Computed values

When a slab cut parallel to the (110) plane of SrTl (thickness of about 8 Å, with substitution of the outermost Sr by Li) is calculated with HSE, the work function is 3.35 eV.
We ran HSEsol on the (110) surface of GaO (gallium monoxide) (Imm2, #44) (t_film = 8.6 Å) (remark: doubtful) and found that its work function is 5.19 eV.
When the (10-10) surface of CdCN2 (cadmium cyanamide) (R-3m, #166) (t_film = 4.1 Å) is calculated with GGA-PBEsol, the work function is 5.28 eV.
We ran GGA-PBEsol on the (11-20) surface of KPrO2 (R-3m) (3.6 Å film) and found that its work function is 1.61 eV.
When the (100) surface of TiCo3 (I4/mmm, #139) (t_film = 3.6 Å) is calculated with TASK (remark: doubtful), the work function is 3.46 eV.
When the (100) surface of TiSiC2 (P-4m2) (4.8 Å film) is calculated with HSE (remark: doubtful), the work function is 4.63 eV.
We ran HSE on the (010) surface of Nb11Mo (Cmmm, #65) (t_film = 20.8 Å) and found that its work function is 4.66 eV.
When the (110) surface of Y3AlN (Cmcm) (10.2 Å film) is calculated with GGA-PBEsol, the work function is 2.75 eV.
We ran r²SCAN on the (010) surface of LaYFe2CGe2 (Cm, #8) (t_film = 10.0 Å) (remark: doubtful) and found that its work function is 3.77 eV.
We ran HSE on a slab cut parallel to the (100) plane of Zn2In3 (thickness of about 11 Å, with substitution of the outermost In by Mg) (remark: doubtful) and found that its work function is 3.92 eV.
When a slab cut parallel to the (110) plane of HfTiMoNi (thickness of about 9 Å, with substitution of the outermost Ni by Co) is calculated with r²SCAN (remark: doubtful), the work function is 4.37 eV.
When the (10-10) surface of Hf3Ti3Ge2Si (P-62m) (12.1 Å film) is calculated with optB88-vdW, the work function is 3.94 eV.
We ran HSE on the (100) surface of RuB (ruthenium monoboride) (Immm, #71) (t_film = 8.7 Å) and found that its work function is 4.79 eV.
We ran GGA-PBEsol on the (001) surface of Al2VO5 (Cmcm, #63) (t_film = 14.3 Å) and found that its work function is 5.07 eV.
We ran r²SCAN on a (110) film of Pd8ZnIn2 (about 12 Å thick (on the ordered crystal's own axes)) and found that its work function is 4.45 eV.
We ran GGA-PBEsol on the (101) surface of Mg5Pt3 (I4/mcm, #140) (t_film = 9.4 Å) and found that its work function is 3.67 eV.